In7P5As2 (#1), neutral point defect V_{P} (site 1 of 5), 28-atom cell, from the pure elements by DFT-PBEsol → E_f 2.40 eV
Sn3Ge3STe5 (#1), neutral point defect S_{i}, 24-atom cell, from the pure elements by DFT-r2SCAN (remark: doubtful: it includes the strain energy of another functional's geometry) → E_f 1.16 eV
ScPt7 (Fm-3m), neutral Sc vacancy, 32-atom cell, Pt-rich by TM (remark: doubtful: it includes the strain energy of another functional's geometry) → E_f 0.50 eV
CaTcF6 (#225), neutral point defect V_{Tc}, 32-atom cell, from the pure elements by rev-vdW-DF2 (remark: doubtful: it includes the strain energy of another functional's geometry) → E_f 11.38 eV
ZrTaIr6 (#123), neutral point defect V_{Ir} (site 1 of 2), 32-atom cell, from the pure elements by DFT-HSE06 (remark: doubtful: it includes the strain energy of another functional's geometry) → E_f 4.01 eV
LaNiRuGe2 (#119), neutral point defect Ru_{Ge}, 25-atom cell, from the pure elements by PET-OMAD-S (machine-learned potential) → E_f 1.93 eV
V2Ti2MoC5 (#160), neutral point defect Ti_{V} (site 2 of 2), 40-atom cell, from the pure elements by DFT-r2SCAN → E_f -1.00 eV
Mg4CdZnO6 (C2/m), neutral Zn-on-Mg antisite (site 1 of 2), 24-atom cell, from the pure elements by r2SCAN+D3(BJ) → E_f 2.93 eV
Ca3Pd2 (R-3), neutral Pd-on-Ca antisite (10-fold site), 30-atom cell, Ca-rich by DFT-PBEsol → E_f 2.43 eV
LiFePb2O6 (#146), neutral point defect V_{O} (next to 1 Fe), 40-atom cell, from the pure elements by MS0 (remark: doubtful: it includes the strain energy of another functional's geometry) → E_f 2.73 eV
K3HfNb2O9 (P-3m1), neutral Nb interstitial, 30-atom cell, from the pure elements by rMS-RPBEl (remark: doubtful: it includes the strain energy of another functional's geometry) → E_f 0.01 eV
KScIn2Br6 (#146), neutral point defect V_{Br} (site 1 of 2), 30-atom cell, from the pure elements by DFT-PBEsol → E_f 3.22 eV
Sr2Au3Ga4Bi (#115), neutral point defect V_{Ga} (site 2 of 3), 30-atom cell, from the pure elements by DFT-HSE06 (remark: doubtful: it includes the strain energy of another functional's geometry) → E_f 1.27 eV
TaCl3Br (#71), neutral point defect V_{Cl} (1-fold site), 30-atom cell, from the pure elements by rVV10 → E_f 3.04 eV
Zn6S2Se3Te (P-4m2), neutral Se vacancy (site 2 of 2), 24-atom cell, from the pure elements by DFT-HSE06 → E_f 3.70 eV
ordered Cd0.5Zn0.5S0.25Se0.75 (#38), neutral point defect V_{Cd}, 32-atom cell, from the pure elements by BEEF-vdW (remark: doubtful: it includes the strain energy of another functional's geometry) → E_f 2.81 eV
Zr3Ta3Al2C4 (#156), neutral point defect Al_{Ta} (site 2 of 3), 36-atom cell, from the pure elements by DFT-r2SCAN → E_f 2.14 eV
CeCr2CSi2 (#123), neutral point defect Si_{C}, 24-atom cell, from the pure elements by PET-OMat-S (machine-learned potential) → E_f 1.68 eV
SnGe3SeTe3 (Cm), neutral Ge-on-Sn antisite, 48-atom cell, from the pure elements by DFT-r2SCAN → E_f 0.41 eV
RbNaO (#129), neutral point defect V_{Na}, 24-atom cell, from the pure elements by DFT-r2SCAN → E_f 2.50 eV
Nb2Co3Cu (R-3m), neutral Cu-on-Co antisite, 24-atom cell, from the pure elements by DFT-PBEsol (remark: doubtful: the cells may be in different spin or electronic states, so their differences needn't come from the stated change) → E_f 0.41 eV
Au3In4Sn2 (#119), neutral point defect V_{Au} (next to 4 In and 4 Sn), 45-atom cell, from the pure elements by rev-vdW-DF2 (remark: doubtful: it includes the strain energy of another functional's geometry) → E_f 0.50 eV
Y3IrPd2Al3 (#157), neutral point defect Al_{Y}, 27-atom cell, from the pure elements by DFT-r2SCAN → E_f 1.11 eV
V2AlC MAX phase (#194), neutral point defect N_{i}, 32-atom cell, from the pure elements by TPSS (remark: doubtful: it includes the strain energy of another functional's geometry) → E_f -0.43 eV